DFT results

crystal	symmetry	system	functional	result
LuNiO3	P2_1/c	-	r²SCAN+U	phonon mean free path at 50% cumulative lattice thermal conductivity at 300 K (BTE, r2SCAN+U) 47.5 nm; four-phonon contribution to the total scattering rate of heat-carrying phonons at 300 K (BTE, r2SCAN+U) 7.0 %
AsBeCaF	P4/nmm	temperature: 300	Boltzmann equation in PET-MAD, on a structure that the potential relaxed and DFT didn't	ratio of coherences' conductivity κC to total lattice thermal conductivity at 300 K (Boltzmann equation, machine-learned force field) 1.79 %; proportion of heat-carrying phonon scattering due to 4-phonon interactions at 300 K (Peierls-Boltzmann equation, machine-learning force field) 8.0 %; mean free path above which phonons carry half of the heat at 300 K (Boltzmann transport, machine-learned potential) 17.8 nm; MLIP lattice thermal conductivity in the a direction at 300 K from the phonon BTE 13.03 W m-1 K-1; MLIP-based phonon thermal conductivity in the b direction at 300 K from Boltzmann transport theory 13.03 W m-1 K-1; lattice thermal conductivity along the c axis at 300 K (BTE, MLIP) 5.82 W m-1 K-1
Cd2I2Te	R-3m	-	r²SCAN+D4	compression modulus 22 GPa
CdSb4Zn	P2_12_12_1	(001) face	r²SCAN	surface energy σ 0.29 J m⁻²